rev-vdW-DF2 gives a supported Re cluster (3 atoms) on clean TiO₂(110) in the rutile structure (lowest-lying isomer found, unreacted with the support) (remark: the same calculation in r2SCAN+rVV10 missed its lab check; depends on the slab's thickness) an energy per metal atom referenced to the bulk phase of the metal of 3.10 eV and a cohesive energy per atom of the adsorbed cluster, including its bonding to the surface, vs. free atoms (positive = bound) of 4.99 eV.

RPBE predicts that an adsorbed zinc cluster of 4 atoms on clean TiN(100) (lowest-lying isomer found, unreacted with the support) (remark: the same calculation in r2SCAN+rVV10 missed its lab check; the program warned about an electronic state) has an energy per metal atom referenced to the bulk phase of the metal of 0.59 eV, a cohesive energy per atom of the adsorbed cluster, including its bonding to the surface, vs. free atoms (positive = bound) of 0.15 eV and a reaction energy for dissociation into adsorbed fragments of 2 and 2 atoms of 0.40 eV.

DFT (PBEsol) predicts that the Zn_5 cluster on α-cristobalite SiO₂(101) (2.4 OSiMe3/nm², 2.4 OH/nm²) (lowest-lying isomer found, unreacted with the support) (remark: the same calculation in r2SCAN+rVV10 missed its lab check; an atom lies within the surface) has an energy per metal atom referenced to the bulk phase of the metal of 1.16 eV, a cohesive energy per atom of the adsorbed cluster, including its bonding to the surface, vs. free atoms (positive = bound) of 0.42 eV and a reaction energy for dissociation into adsorbed fragments of 3 and 2 atoms of 1.05 eV.

r²SCAN+rVV10 gives a 3-atom magnesium cluster supported on bare β-Si₃N₄(0001) (lowest-lying isomer found, unreacted with the support) (remark: this method missed its lab check; the surface is metastable, as it has a lower form) an energy per metal atom referenced to the bulk phase of the metal of -1.63 eV and a cohesive energy per atom of the adsorbed cluster, including its bonding to the surface, vs. free atoms (positive = bound) of 3.44 eV.